Simulation summary

compound & space group & system & theory & remark & result \\
\hline
La2NiP2 & P63/mmc & (11-28) slab, nonmagnetic calculation & r²SCAN & - & workfunction 3.1 eV \\
Ti7MnFe16Si8 & I4mm & - & r²SCAN & - & formation enthalpy -0.4 eV per atom \\
CaNiAl4Ge2 & R-3m & - & r²SCAN & - & mass per unit volume 3.86 g/cm³; energy above the lowest-energy combination of other phases 32 meV atom⁻¹; N(EF) 0.38 per eV per atom \\
MgZnGe2As4 & I-4 & - & r²SCAN & - & total magnetic moment per atom 0.0 μB per atom \\
GaAlTeO6 & P42nm & - & r²SCAN & - & formation enthalpy -2.0 eV per atom \\
AgCu2TaTe4 & P-42m & temperature: 300 & Boltzmann equation in r2SCAN & - & isotropic average of the lattice thermal conductivity tensor at 300 K (Boltzmann transport, r2SCAN meta-GGA) 3.40 W m-1 K-1; κ_lat along the lowest-conductivity axis (T = 300 K, BTE, r²SCAN) 2.48 W m-1 K-1; lattice thermal conductivity anisotropy ratio κ_max/κ_min at 300 K (BTE, r2SCAN) 1.55; mean relative phonon linewidth at 300 K (BTE, r2SCAN) 1.56 %; fractional contribution of intermode tunnelling to κph at T = 300 K from the phonon Boltzmann equation in r2SCAN 1.28 % \\
Mg2Mn(CN2)3 & C2/m & - & r²SCAN & - & highest magnetic moment on any atom 4.20 μ_B; μ_0M_s 0.00 T; FM stabilisation energy against the most favourable competing order -24 meV per magnetic atom \\
Ba2Ta2O7 & Cmcm & - & HSE & - & total magnetic moment per atom 0.0 μB per atom \\
Sn3As4 & I-42m & (213) surface & r2SCAN+rVV10 & - & surface energy σ 0.7 J m⁻² \\
FeNiAs6 & Pn-3 & - & r²SCAN & - & bulk modulus B0 119 GPa \\
Sb2PTe3I3 & P31m & - & HSE06 with spin-orbit coupling & - & HSE06+SOC band gap 0.78 eV; valence-band-edge spin splitting calculated with HSE06 237 meV; CB-edge spin splitting Δc from HSE06 272 meV; coefficient of the k-linear term in the conduction-band-edge spin splitting calculated with HSE06 2.70 eV Å; Rashba-like share of the spin pattern at the bottom of the conduction band (HSE06 hybrid functional) 100 %; single-axis share of the spin texture at the conduction band minimum in HSE06 50 % \\
CaTaNbO6 & Pna21 & - & r²SCAN & - & cell volume per atom 12 Å3/atom \\
TlBaLaSc2Se2S4 & Cc & temperature: 300 & Boltzmann equation in PET-MAD, on a structure that the potential relaxed and DFT didn't & - & directionally averaged lattice contribution to the thermal conductivity at 300 K (MLFF + BTE) 0.63 W m-1 K-1; largest principal value of the lattice thermal conductivity tensor at 300 K (machine learning interatomic potential, phonon BTE) 0.89 W m-1 K-1; lattice thermal conductivity along the least conductive direction at 300 K (BTE, machine-learned potential) 0.42 W m-1 K-1; ratio of κL along the most conductive direction to that along the least conductive at 300 K (Boltzmann transport, ML interatomic potential) 2.15; directionally averaged lattice thermal conductivity κL of the isotopically pure crystal at 300 K from the phonon BTE with an ML potential 0.63 W m-1 K-1; average phonon linewidth-to-frequency ratio at 300 K from the Boltzmann transport equation with a machine-learned interatomic potential 3.65 % \\
sulvanite-type Cu3TaSe4 & - & (100) slab & r2SCAN+rVV10 & may be polar & surface energy σ 0.8 J m⁻² \\
Na2ZnGa3F12 & P-1 & - & r²SCAN & - & net transport spin polarization along the majority-spin direction 0.00 %; minimum plasma energy ħω_p over all directions 2.69 eV; free-carrier plasma frequency along the direction where it is highest 2.84 eV; ρ0λ 47.7 10⁻¹⁶ Ω m²; ρ0λ along the optimal transport axis 46.3 10⁻¹⁶ Ω m²; (ρλ)_max (worst axis) 49.0 10⁻¹⁶ Ω m² \\
RbHf2TaO7 & Pnma & - & r2SCANh & - & total magnetic moment per atom 0.0 μB per atom \\
RbTe2O6 & P63mc & - & r²SCAN & - & r2SCAN phonon thermal conductivity in the a direction at 300 K from Boltzmann transport theory 1.45 W m-1 K-1; κL along b at 300 K (r2SCAN, phonon BTE) 1.45 W m-1 K-1; phonon thermal conductivity along the c axis at 300 K from r2SCAN Boltzmann transport calculations 0.67 W m-1 K-1; r2SCAN BTE mean free path Λ50 at 50% thermal conductivity accumulation at 300 K 3.9 nm; isotopically pure average lattice thermal conductivity at 300 K (r2SCAN, BTE) 1.21 W m-1 K-1; four-phonon contribution to the total scattering rate of heat-carrying phonons at 300 K (BTE, r2SCAN) 20.9 % \\
MgAl3NOF12 & Pmm2 & - & r2SCAN+rVV10 & - & cell volume per atom 11 Å3/atom \\
keutschite (AgCu2AsS4) & - & - & r²SCAN & - & r2SCAN phonon thermal conductivity in the a direction at 300 K from Boltzmann transport theory 1.34 W m-1 K-1; κL along b at 300 K (r2SCAN, phonon BTE) 1.34 W m-1 K-1; phonon thermal conductivity along the c axis at 300 K from r2SCAN Boltzmann transport calculations 1.06 W m-1 K-1; r2SCAN BTE mean free path Λ50 at 50% thermal conductivity accumulation at 300 K 18.0 nm; isotopically pure average lattice thermal conductivity at 300 K (r2SCAN, BTE) 1.25 W m-1 K-1; four-phonon contribution to the total scattering rate of heat-carrying phonons at 300 K (BTE, r2SCAN) 26.3 % \\
Mg4Hf3Zr9C3N13 & R3m & - & r2SCAN, from the optical spectrum & - & free-carrier plasma energy 4.82 eV \\
Pd3P4S2 & Pbca & (100) slab & r2SCAN+rVV10 & - & valence band maximum below the vacuum level 5.8 eV \\
Ni4Nb2O9 & P-3c1 & - & r2SCAN+U & - & highest magnetic moment on any atom 1.69 μ_B; μ_0M_s 0.00 T; FM stabilisation energy against the most favourable competing order -9 meV per magnetic atom \\
TlBi3Te2I6 & P-1 & (001) surface & r2SCAN+rVV10 & - & valence band maximum below the vacuum level 6.0 eV \\
Li3Pd & Fm-3m & - & r²SCAN & - & intermediate principal plasma energy normalized to the largest 1; flat-surface solar absorptance 28 %; luminous transmittance in daylight (10 nm film) 43 %; quasi-static Q_LSPR (−ε1/ε2) at 633 nm 1.22; reflectivity at 633 nm 71 %; reflectance contrast between polarisations at 633 nm 0 points \\
PbSbTe & P3m1 & - & r2SCAN+rVV10 & - & calculated lowest direct bandgap 0.66 eV; calculated Eg^SOC 0.00 eV \\
ZnAl3SiAs5 & R3m & - & r²SCAN & - & shear modulus 39 GPa; modulus of elasticity 98 GPa \\
LaMgZnNbN4 & P1 & - & r2SCAN with independent particles and HSE06's gap, where absorption reaches 1 per μm & by direct transitions alone, 0.54 eV above the indirect gap & E(α = 1 μm⁻¹) 3.52 eV \\
In3SnO6 & C2 & nonmagnetic calculation & r2SCAN+rVV10 & - & cell volume per atom 13 Å3/atom \\
RbKSi6As6 & Pmc21 & - & r2SCAN+rVV10 & - & total magnetic moment per atom 0.0 μB per atom \\
V3NiB5 & Cmcm & - & GGA-PBEsol & - & cell volume per atom 8 Å3/atom \\
LuCuTe2 & P3m1 & temperature: 900, bands: hse06, carriers: electrons, doping: 19 & r2SCAN's bands fitted to HSE06's (with spin-orbit coupling) & - & E_CBM − E_VBM of the bands used (HSE06+SOC) 1.01 eV \\
GaBP2 & I-42d & - & HSE & - & calculated lowest direct bandgap 1.77 eV \\